compound  space group  system  method  remark  top zone-centre optical mode [cm⁻¹]
sulvanite Cu3VS4  No. 215  -  r2SCAN+D3(BJ)-ATM  without LO-TO splitting  452
SnMoS4  P-6m2  +4.5% uniaxial strain along [0001]  PBE+D3(BJ)  without LO-TO splitting  427